First-principles data

Compound & Symmetry & Case & Functional & Remark & Result \\
\hline
Cd$_5$SSe$_4$ & R3m, No. 160 & +2% isotropic strain within the (001) plane & rSCAN & - & orientationally averaged effective hole mass (harmonic average) 0.278 m0; energy relative to the unstrained structure 6.155 meV/atom; average in-plane normal stress (+ tensile, − compressive) 1.725 GPa \\
LaB2O4Cl & P-1 & - & LDA & doubtful & orientationally averaged effective hole mass (harmonic average) 2.434 m0 \\
W$_3$MoS$_8$ & Imm2, No. 44 & +2% uniaxial deformation along [100], cell otherwise fixed & GFN1-xTB (tight binding) & doubtful & orientationally averaged effective hole mass (harmonic average) 0.998 m0 \\
NaLiMg$_2$F$_6$ & Amm2, No. 38 & - & MS2 & doubtful & orientationally averaged effective hole mass (harmonic average) 2.260 m0 \\
YInGa$_4$Al$_2$N$_8$ & Pm, No. 6 & +2.4% uniaxial deformation along [100], cell otherwise fixed & PBEsol & - & orientationally averaged effective hole mass (harmonic average) 0.845 m0; energy relative to the unstrained structure 5.914 meV/atom; applied uniaxial stress (σ > 0 for tension) 6.481 GPa \\
orthorhombic NaOH & - & - & PBEsol+D3(BJ) & - & orientationally averaged effective hole mass (harmonic average) 1.308 m0 \\
Mg$_5$ZnO$_6$ & C2/m, No. 12 & +1.2% isotropic strain within the (001) plane & PBE+D3 & doubtful & orientationally averaged effective hole mass (harmonic average) 2.148 m0 \\
SiO2 & Fddd & - & PBE & - & orientationally averaged effective hole mass (harmonic average) 2.381 m0 \\